We ran DFT (r2SCAN) on CaTa<sub>2</sub>CN<sub>2</sub> (#194) and found that its mass density is 10.42 g/cm3, its energy relative to competing phases is -5 meV/atom, its E<sub>coh</sub> per atom is 7.06 eV per atom and its DOS at the Fermi level is 0.16 per eV per atom.

We ran DFT (r2SCAN) on RbHg<sub>4</sub> intermetallic (#139) and found that its mass density is 9.22 g/cm3, its energy relative to competing phases is 16 meV/atom, its E<sub>coh</sub> per atom is 0.74 eV per atom and its DOS at the Fermi level is 0.48 per eV per atom.

We ran r2SCAN+rVV10 on K2MgSiTe4 (I-42m) and found that its mass density is 4.13 g/cm3, its energy relative to competing phases is -30 meV/atom and its E<sub>coh</sub> per atom is 3.19 eV per atom.

When BiO2 (P63/mmc) (no spin) is calculated with DFT (r2SCAN), the mass density is 3.69 g/cm3, the E<sub>coh</sub> per atom is 3.35 eV per atom and the DOS at the Fermi level is 0.017 per eV per atom.